Task: estimate the DFT-r2SCAN result for Ge incorporated on the P sublattice (Ge$_\text{P}$) in Na$_3$InP$_2$O$_8$ in C2/m (1 in every 8 substituted).
Answer: total magnetization of the cell 1 μ_B and maximum atom-resolved spin moment 0.658 μ_B

Task: estimate the DFT-r2SCAN result for a (010)-oriented Au$_6$In$_2$Sn surface in C2/m (8.0 Å thick).
Answer: calculated E$_g$ 0.00 eV

Task: estimate the DFT-PBEsol result for CaMgAu$_2$ in R$\bar{3}$m.
Answer: density of states within about 0.2 eV of the Fermi energy 0.458 states/eV per atom and mean carrier speed at the Fermi energy 7.553 10⁵ m/s

Q: What does vdW-DF3-opt2 give for Se incorporated on the Zn sublattice (Se$_\text{Zn}$) in cubic spinel zinc gallate (x_Se = 25%)?
A: The calculated gap between the highest occupied and lowest unoccupied levels is 0.520 eV.